First-principles data

Within DFT (r2SCAN), LiCu4As2 [R-3m] is found to have a net magnetization of 0.00 μB/atom.

Within r2SCAN+rVV10, Rb2Ca3Si4Te4O24 [R-3] is found to have a net magnetization of 0.00 μB/atom.

Within DFT (r2SCAN), chalcopyrite AgGaS2 [I-42d] is found to have a net magnetization of 0.00 μB/atom.

Cs2RbLuH6 [Amm2] was studied in DFT (r2SCAN), where its net magnetization equals 0.00 μB/atom.